Computed values

clean Si(111)-2×2 with adatoms, band of the umbrella of CH3 bonded to Si (one mode per cell) at the reacting site after the step SiH3CH3(g) → SiH2CH3* + H* (at an adatom and the nearest rest atom (bare Si and bare Si)), computational cell 1.5 nm² in area
functional: r2SCAN+rVV10
remark: the product may have lower forms
vibrational frequency in the harmonic approximation: 1261 1/cm
harmonic wavenumber ν̃ of the deuterated analogue (D instead of H): 990 1/cm

amorphous SiO2 slab bearing 4.1 OH per square nanometer of surface, gain peak (mostly the antisymmetric Si-O stretch of O bonded to two Si) in the infrared difference spectrum (after less before, reacting groups only, field normal to the surface, 20 cm-1 line width) of the step O-H* + Si(nPr)Cl3 → O-Si(nPr)Cl2* + HCl, computational cell 1.5 nm² in area
functional: r2SCAN+rVV10
remark: such values missed their lab check in r2SCAN+rVV10; one small patch, and a learned potential made the glass; the product may have lower forms
vibrational frequency in the harmonic approximation: 1149 1/cm

hydroxyl-covered (0001) face of alpha-Al2O3 with 15.3 bridged OH groups/nm², band of the bend of CH bonded to two C and Hf (mixed with the C-C stretch of CH bonded to two C; the 3rd highest in wavenumber of 8 such; one mode per cell) at the reacting site after the step O-H* + Hf(MeCp)2Me(OMe) → O-Hf(MeCp)2(OMe)* + CH4, computational cell 1.4 nm² in area
functional: DFT-PBEsol
remark: such values missed their lab check in r2SCAN+rVV10; the product may have lower forms
vibrational frequency in the harmonic approximation: 1195 1/cm

β-Si3N4(0001) surface terminated with 6.0 NH2 and 6.0 NH per nm², band of the rock of NH2 bonded to Si (one mode per cell) at the reacting site before the step N-HfCl3* + NH3 → N-HfCl2(NH2)* + HCl (earlier: HfCl4 binds at N-H and loses Cl as HCl), computational cell 1.5 nm² in area
functional: rev-vdW-DF2
remark: such values missed their lab check in r2SCAN+rVV10; less sure, as it couples to atoms that were held
vibrational frequency in the harmonic approximation: 794 1/cm

hydroxylated (-111) surface of monoclinic HfO2 with 2.3 terminal OH/nm² and 2.3 bridging OH/nm², band of the symmetric C-H stretch of CH3 bonded to Si (the higher in wavenumber of 2 such; one mode per cell) at the reacting site after the step O-H* + SiMe2(NMe2)2 → O-SiMe2(NMe2)* + HNMe2, computational cell 1.3 nm² in area
functional: DFT-PBEsol
remark: such values missed their lab check in r2SCAN+rVV10; the product may have lower forms
vibrational frequency in the harmonic approximation: 2949 1/cm